DFT results

- Cd3PdN (space group Pm-3m): PBEsol mean density of states in a window of roughly ±0.2 eV centred on E<sub>F</sub> 0.432 states/eV per atom, Drude plasma energy ħω_p averaged over directions 4.634 eV, orientation-averaged ρλ product 13.69 10⁻¹⁶ Ω m²
- MnCoAs (space group P4/nmm): LDA (remark: doubtful) mean density of states in a window of roughly ±0.2 eV centred on E<sub>F</sub> 0.493 states/eV per atom, degree of spin polarisation around E<sub>F</sub> -28.15 %
- VNbC<sub>2</sub> (space group P-6m2, No. 187), under 10 GPa pressure: LDA mean density of states in a window of roughly ±0.2 eV centred on E<sub>F</sub> 0.895 states/eV per atom, average electron speed at the Fermi level 2.803 10⁵ m/s, highest spin magnetic moment among all atomic sites 0.001 μ_B
- Fe<sub>2</sub>AgCo (space group Cmmm, No. 65): PBEsol mean density of states in a window of roughly ±0.2 eV centred on E<sub>F</sub> 0.576 states/eV per atom, degree of spin polarisation around E<sub>F</sub> -45.38 %, highest spin magnetic moment among all atomic sites 2.725 μ_B
- ZrHf3Si4 (space group Pmm2): PBE (remark: doubtful) mean density of states in a window of roughly ±0.2 eV centred on E<sub>F</sub> 0.461 states/eV per atom
- VCr<sub>3</sub>Si<sub>4</sub> (space group R3, No. 146), (0001) biaxial strain, ε = +1.6%: LDA mean density of states in a window of roughly ±0.2 eV centred on E<sub>F</sub> 0.902 states/eV per atom, strain-induced change in total energy 7.769 meV per atom, average in-plane stress (tensile positive) 6.316 GPa
- Si<sub>7</sub>C (space group P-43m, No. 215), (111) biaxial strain, ε = -1.6%: PW91 mean density of states in a window of roughly ±0.2 eV centred on E<sub>F</sub> 0.056 states/eV per atom
- InB<sub>3</sub>N<sub>3</sub>P (space group P3m1, No. 156): r2SCAN+D3(BJ) mean density of states in a window of roughly ±0.2 eV centred on E<sub>F</sub> 0.272 states/eV per atom
- ordered Zr<sub>0.5</sub>Ti<sub>0.5</sub>Si (space group Pmc2<sub>1</sub>, No. 26), +0.5% uniaxial deformation along [001]: PBE mean density of states in a window of roughly ±0.2 eV centred on E<sub>F</sub> 0.294 states/eV per atom
- MnCoPtCu (space group Pmmm, No. 47): LDA mean density of states in a window of roughly ±0.2 eV centred on E<sub>F</sub> 1.082 states/eV per atom, degree of spin polarisation around E<sub>F</sub> -18.57 %, highest spin magnetic moment among all atomic sites 3.507 μ_B
- Al2Ni (space group Fm-3m), on the lattice of Al2Cu: PBEsol mean density of states in a window of roughly ±0.2 eV centred on E<sub>F</sub> 0.451 states/eV per atom, average electron speed at the Fermi level 8.755 10⁵ m/s, highest spin magnetic moment among all atomic sites 0.000 μ_B
- CoAl (space group R-3m): PBE (remark: doubtful) mean density of states in a window of roughly ±0.2 eV centred on E<sub>F</sub> 0.863 states/eV per atom
- LaNi<sub>2</sub>Ge<sub>2</sub> (space group I4/mmm, No. 139): LDA mean density of states in a window of roughly ±0.2 eV centred on E<sub>F</sub> 0.792 states/eV per atom
- diplatinum silicide (space group P6<sub>3</sub>/mmc, No. 194): PBE mean density of states in a window of roughly ±0.2 eV centred on E<sub>F</sub> 0.410 states/eV per atom
- europium digermanide (space group P6/mmm, No. 191): r2SCAN (remark: doubtful) mean density of states in a window of roughly ±0.2 eV centred on E<sub>F</sub> 0.794 states/eV per atom, degree of spin polarisation around E<sub>F</sub> 53.62 %
- VCo<sub>2</sub>Pb (space group Fm-3m, No. 225): PBE mean density of states in a window of roughly ±0.2 eV centred on E<sub>F</sub> 1.001 states/eV per atom, average electron speed at the Fermi level 1.451 10⁵ m/s, degree of spin polarisation around E<sub>F</sub> 88.21 %, highest spin magnetic moment among all atomic sites 1.025 μ_B